MnAg5Al intermetallic [P4/mmm, tetragonal] was studied in LDA (VWN), where its electronic DOS in a window of about ±0.4 eV centered on the Fermi energy equals 0.465 states/eV per atom and its highest spin magnetic moment among all atomic sites equals 4.101 μ_B.
Ti3Cu2AgS8 (titanium copper silver sulfide) [R-3m, rhombohedral] was studied in PBEsol, where its electronic DOS in a window of about ±0.4 eV centered on the Fermi energy equals 0.410 states/eV per atom.